Simulation summary

When KTl2CrF6 [Fm-3m] is calculated with r2SCAN+U, the site moments (Cr) is 2.40 μB.
When PuSn2I6 [C2/m] is calculated with r2SCAN+rVV10, the site moments (Pu) is 5.55 μB.
We ran DFT-r2SCAN on Pu2ClF4 [R-3m] and found that its site moments (Pu) is 4.83 μB.
When Cr1 O8 Rb1 S2 [P-3] is calculated with r2SCAN+U, the site moments (Cr) is 2.45 μB.
When Gd10Si8O3 [P6/mmm] is calculated with DFT-r2SCAN, the site moments (O) is -0.05 μB.
We ran r2SCAN+rVV10 on C10H18Cu2N4O10 [P-1] and found that its site moments (Cu) is 0.66 μB.
We ran r2SCAN+U+rVV10 on Ca1 Cl6 Na1 V1 [P-31c] and found that its site moments (V) is 1.76 μB.
When Eu1 N4 Si2 Sr1 [I-4] is calculated with DFT-r2SCAN, the site moments (Eu) is 6.76 μB.
We ran DFT-r2SCAN on Ni1 Pd6 Sb1 [C2/m] and found that its site moments (Ni) is 1.21 μB.
When Co1 Cu2 Sc8 [C2/m] is calculated with DFT-r2SCAN, the site moments (Co) is 1.14 μB.
When Gd2Fe17C3 [R-3m] is calculated with DFT-r2SCAN, the site moments (Gd) is -7.07 μB and the site moments (C) is -0.14 μB.
When Ba3IrPt [R-3m] is calculated with r2SCAN+rVV10, the site moments (Ir) is 0.49 μB.
When Fe4 Rh1 Ti1 [F-43m] is calculated with DFT-r2SCAN, the site moments (Ti) is -0.91 μB, the site moments (Fe) is 2.73 μB and the site moments (Rh) is 0.95 μB.
We ran DFT-r2SCAN on Cr1 Sb5 U3 [P63/mcm] and found that its site moments (U) is 2.47 μB and its site moments (Cr) is 3.53 μB.
We ran DFT-r2SCAN on Th3P4-type Pa3As4 and found that its site moments (Pa) is 0.73 μB and its site moments (As) is -0.05 μB.
We ran r2SCAN+U on B2 Mo1 O6 Pb1 [R-3] and found that its site moments (Mo) is 1.18 μB.
We ran DFT-r2SCAN on Co1 Fe1 Zr2 [P4/mmm] and found that its site moments (Zr) is -0.39 μB, its site moments (Fe) is 1.53 μB and its site moments (Co) is 1.39 μB.
We ran r2SCAN+U on Fe1 O24 P6 Sn2 Ti3 [P1] and found that its site moments (Fe) is 3.44 μB.
We ran DFT-r2SCAN on Cs1 Eu1 O12 P4 [P21/c] and found that its site moments (Eu) is 5.93 μB.
We ran DFT-r2SCAN on Pt1 Sc6 Sn2 [P-62m] and found that its site moments (Pt) is 0.07 μB and its site moments (Sn) is -0.05 μB.
We ran DFT-r2SCAN on ZrAuAl [Pnma] and found that its site moments (Zr) is 0.29 μB and its site moments (Au) is 0.05 μB.
We ran DFT-r2SCAN on LaNiRhGe2 [I-4m2] and found that its site moments (La) is 0.05 μB, its site moments (Ni) is 0.57 μB and its site moments (Rh) is 0.35 μB.
We ran DFT-r2SCAN on Ni9Zn2Al [P4/mmm] and found that its site moments (Al) is -0.03 μB.
When Al1 Fe8 Ti3 [R3m] is calculated with DFT-r2SCAN, the site moments (Al) is -0.13 μB.
We ran r2SCAN+U+rVV10 on C14H26CoO20S2 [P-1] and found that its site moments (Co) is 2.66 μB.
When Ir4 V3 W1 [Cmmm] is calculated with DFT-r2SCAN, the site moments (W) is -0.07 μB.
We ran DFT-r2SCAN on Ba2YSnO6 [Fm-3m] and found that its site moments (O) is 0.17 μB.
We ran DFT-r2SCAN on Cr1 Ge1 Zr1 [P-62m] and found that its site moments (Zr) is -0.37 μB and its site moments (Cr) is 2.57 μB.
When Co1 Cu2 Ga1 Sc4 [R-3m] is calculated with DFT-r2SCAN, the site moments (Co) is 1.30 μB and the site moments (Cu) is -0.03 μB.
We ran r2SCAN+U+rVV10 on Br8 Ge2 Mn1 Tl1 [P-1] and found that its site moments (Mn) is 3.99 μB.
We ran DFT-r2SCAN on D03 FeCo3 and found that its site moments (Fe) is 2.94 μB.
When Co2 Nb1 Ti1 [P4/mmm] is calculated with DFT-r2SCAN, the site moments (Ti) is -0.22 μB, the site moments (Nb) is 0.26 μB and the site moments (Co) is 1.57 μB.